{"compound": "graphite(0001)", "system": "one impact of a neutral 5 eV Ar atom, incident at 60° from the normal, on a line that passes 1.74 Å from C at the top and 1.03 Å from C at the top, slab at 0 K, depths below the host's highest atom, negative above it", "method": "r2SCAN molecular dynamics", "remark": "the total energy wasn't well conserved; one trajectory, not a mean", "E_kin of the slab at 1.3 fs [eV]": 0.00, "E_kin of the slab at 15.6 fs [eV]": 0.01, "E_kin of the slab at 28.6 fs [eV]": 0.02, "E_kin of the slab at 41.6 fs [eV]": 0.07, "E_kin of the slab at 57.2 fs [eV]": 0.30, "E_kin of the slab at 72.8 fs [eV]": 0.47}
{"compound": "clean (110) surface of tungsten", "system": "one impact of a neutral 5 eV Cl atom, perpendicular incidence, nominal impact point 0.1 Å from the topmost W, incidence axis 0.10 Å from W in the top layer and 1.48 Å from W 2.1 Å below that layer, Ts = 0 K, depth zero at the host's topmost atom and increasing into the bulk", "method": "r2SCAN molecular dynamics", "remark": "one trajectory, not a mean", "E_kin of the slab at 1.3 fs [eV]": 0.00, "E_kin of the slab at 11.5 fs [eV]": 0.01, "E_kin of the slab at 21 fs [eV]": 0.04, "E_kin of the slab at 33.6 fs [eV]": 0.60, "E_kin of the slab at 37.1 fs [eV]": 1.66, "E_kin of the slab at 50.1 fs [eV]": 2.51}
{"compound": "Si(100)-2×1 fully covered by Cl-Si-Si-Cl dimers", "system": "one impact of a neutral 35 eV Ar atom, incident along the normal, aimed at a point 0.1 Å from the highest atom, which is Cl, on a line that passes 0.10 Å from Cl 1.9 Å above the top and 0.67 Å from Si at the top, slab at 0 K, depths below the host's highest atom, negative above it", "method": "r2SCAN molecular dynamics", "remark": "one trajectory, not a mean", "E_kin of the slab at 522.4 fs [eV]": 7.03}
{"compound": "clean (111) surface of platinum", "system": "one impact of a neutral 4 eV Xe atom, polar angle of incidence 45°, impact parameters of 1.08 Å and 1.87 Å with respect to two first-layer Pt atoms, surface temperature 0 K, depth counted downward from the top host atom", "method": "r2SCAN molecular dynamics", "remark": "one trajectory, not a mean", "E_kin of the slab at 431.1 fs [eV]": 0.58}
{"compound": "clean (111) surface of copper", "system": "one impact of a neutral 25 eV Ne atom, perpendicular incidence, nominal impact point 0.1 Å from the topmost Cu, incidence axis 0.10 Å from Cu in the top layer and 1.36 Å from Cu 2.1 Å below that layer, Ts = 0 K, depth zero at the host's topmost atom and increasing into the bulk", "method": "r2SCAN molecular dynamics", "remark": "the pseudopotentials make the closest collision's repulsion too low; one trajectory, not a mean", "E_kin of the slab at 0.8 fs [eV]": 0.00, "E_kin of the slab at 5 fs [eV]": 0.00, "E_kin of the slab at 9.3 fs [eV]": 0.00, "E_kin of the slab at 13.6 fs [eV]": 0.04, "E_kin of the slab at 18.5 fs [eV]": 5.11, "E_kin of the slab at 23 fs [eV]": 14.82}
{"compound": "rearranged form of amorphous SiO2 with F", "system": "one impact of a neutral 35 eV Ar atom, incident along the normal, aimed at a point 0.1 Å from the middle of the widest gap between the top atoms, on a line that passes 1.84 Å from F 0.5 Å below the top and 1.56 Å from O 1.2 Å below the top, slab at 0 K, depths below the host's highest atom, negative above it", "method": "r2SCAN molecular dynamics", "remark": "the total energy wasn't well conserved; one trajectory, not a mean; a learned potential made the glass", "E_kin of the slab at 33 fs [eV]": 4.57, "E_kin of the slab at 38.9 fs [eV]": 3.49, "E_kin of the slab at 48.6 fs [eV]": 8.85, "E_kin of the slab at 76.9 fs [eV]": 13.63, "E_kin of the slab at 207.7 fs [eV]": 11.04, "E_kin of the slab at 318.2 fs [eV]": 9.91}
{"compound": "chlorinated monoclinic HfO2(-111), with 2.3 terminal Cl and 6.9 bridging Cl per nm²", "system": "one impact of a neutral 25 eV Ar atom, incident along the normal, aimed at a point 0.1 Å from the highest Hf atom, on a line that passes 0.10 Å from Hf at the top and 1.27 Å from O 1.5 Å below the top, slab at 0 K, depths below the host's highest atom, negative above it", "method": "r2SCAN molecular dynamics", "remark": "one trajectory, not a mean", "E_kin of the slab at 36.7 fs [eV]": 6.82, "E_kin of the slab at 48.8 fs [eV]": 11.21, "E_kin of the slab at 58.9 fs [eV]": 9.37, "E_kin of the slab at 68.7 fs [eV]": 9.09, "E_kin of the slab at 88.2 fs [eV]": 7.51, "E_kin of the slab at 98 fs [eV]": 5.96}
{"compound": "single-layer MoS₂ nanosheet", "system": "one impact of a neutral 25 eV Ar atom, normally incident on a substrate at 0 K, aimed 0.1 Å off the center of the widest hollow among the outermost atoms, along a line 1.73 and 1.87 Å from two top-layer sulfur atoms, depths from the outermost substrate atom, negative on the vacuum side", "method": "r2SCAN molecular dynamics", "remark": "one trajectory, not a mean", "E_kin of the slab at 80.6 fs [eV]": 4.84, "E_kin of the slab at 164.8 fs [eV]": 4.83, "E_kin of the slab at 261.8 fs [eV]": 5.48, "E_kin of the slab at 307.9 fs [eV]": 8.88, "E_kin of the slab at 334.2 fs [eV]": 9.05, "E_kin of the slab at 374.7 fs [eV]": 9.84}
{"compound": "Si₃N₄ (amorphous, rearranged, with NH₂ and NH)", "system": "one impact of a neutral 15 eV Ar atom, incident along the normal, aimed at a point 0.1 Å from the highest Si atom, on a line that passes 0.60 Å from H 0.7 Å above the top and 0.66 Å from N at the top, slab at 0 K, depths below the host's highest atom, negative above it", "method": "r2SCAN molecular dynamics", "remark": "the total energy wasn't well conserved; one trajectory, not a mean; a learned potential made the glass", "E_kin of the slab at 1.3 fs [eV]": 0.00, "E_kin of the slab at 8.8 fs [eV]": 0.00, "E_kin of the slab at 16.3 fs [eV]": 0.05, "E_kin of the slab at 24.8 fs [eV]": 1.33, "E_kin of the slab at 29 fs [eV]": 2.74, "E_kin of the slab at 36.1 fs [eV]": 7.06}
{"compound": "clean Si₀.₅Ge₀.₅(100) with the p(2×2) buckled-dimer reconstruction", "system": "one impact of a neutral 25 eV Ar atom, incident along the normal, aimed at a point 0.1 Å from the highest Si atom, on a line that passes 0.10 Å from Si 0.9 Å below the top and 1.97 Å from Ge 3.1 Å below the top, slab at 0 K, depths below the host's highest atom, negative above it", "method": "r2SCAN molecular dynamics", "remark": "one trajectory, not a mean", "E_kin of the slab at 46.7 fs [eV]": 11.64, "E_kin of the slab at 70 fs [eV]": 14.96, "E_kin of the slab at 113.6 fs [eV]": 9.15, "E_kin of the slab at 155.6 fs [eV]": 5.26, "E_kin of the slab at 197.6 fs [eV]": 5.40, "E_kin of the slab at 233.6 fs [eV]": 6.09}
{"compound": "bare Ru(0001)", "system": "one impact of a neutral 15 eV Ar atom, incident along the normal, aimed at a point 0.1 Å from the middle of the widest gap between the top atoms, on a line that passes 1.46 Å from Ru at the top and 1.58 Å from Ru at the top, slab at 0 K, depths below the host's highest atom, negative above it", "method": "r2SCAN molecular dynamics", "remark": "one trajectory, not a mean", "E_kin of the slab at 177.7 fs [eV]": 6.92}